[PET-MAD-S 1.6 (machine-learned potential)] As2MgP2Ru6 in No. 38, +1% biaxial strain in the (001) plane: E(ε) − E(0) = 2.749 meV atom⁻¹, direction-averaged in-plane stress σip (positive for tension) = 3.054 GPa
[GGA-PBE] CuSn4 in Ccce, +2% biaxial strain in the (001) plane: E(ε) − E(0) = 4.993 meV atom⁻¹, direction-averaged in-plane stress σip (positive for tension) = 1.518 GPa
[CHGNet 0.3.0 (machine-learned potential)] monoclinic O3W in No. 14, +2% biaxial strain in the (001) plane (remark: doubtful): E(ε) − E(0) = 9.140 meV atom⁻¹, direction-averaged in-plane stress σip (positive for tension) = 4.768 GPa
[GGA-PBEsol] CuAu-ordered AsGa2Sb, -1% uniaxial strain along [001]: E(ε) − E(0) = 0.521 meV atom⁻¹, tension-positive uniaxial stress = -0.635 GPa
[SevenNet-0 (machine-learned potential)] PtNi3Ge2Si2 in Pm, +4.5% biaxial strain in the (001) plane, other dimensions held: E(ε) − E(0) = 49.73 meV atom⁻¹, direction-averaged in-plane stress σip (positive for tension) = 11.68 GPa
[EAM (force field)] Co2Fe2Ni3Pt in No. 25, -1.6% uniaxial strain along [100]: E(ε) − E(0) = 0.631 meV atom⁻¹, tension-positive uniaxial stress = -1.016 GPa
[PBE+D3(BJ)] Br4CuGa in No. 12, -0.5% uniaxial strain along [010]: E(ε) − E(0) = 0.251 meV atom⁻¹
[SevenNet-0 (machine-learned potential)] Cd3S2Se2Zn in No. 6, +2.4% biaxial strain in the (001) plane, other dimensions held: E(ε) − E(0) = 10.19 meV atom⁻¹, direction-averaged in-plane stress σip (positive for tension) = 2.461 GPa
[PET-OMat-S (machine-learned potential)] Pb3Si5 in No. 25, +2% biaxial strain in the (001) plane: E(ε) − E(0) = 2.948 meV atom⁻¹, direction-averaged in-plane stress σip (positive for tension) = 0.883 GPa
[r2SCAN meta-GGA] CdO10Sn4Zn in No. 38, -1% biaxial strain in the (010) plane: E(ε) − E(0) = 2.300 meV atom⁻¹, direction-averaged in-plane stress σip (positive for tension) = -2.554 GPa
[rigid-ion Morse (force field)] O9Sr3TiZr2 in No. 65, +0.75% shear strain between [010] and [100]: E(ε) − E(0) = 0.249 meV atom⁻¹, tangential stress = 0.784 GPa
[PET-OMat-S (machine-learned potential)] SrCaCu2O4 in P4/mmm, -2% biaxial strain in the (110) plane: E(ε) − E(0) = 8.093 meV atom⁻¹, direction-averaged in-plane stress σip (positive for tension) = -5.240 GPa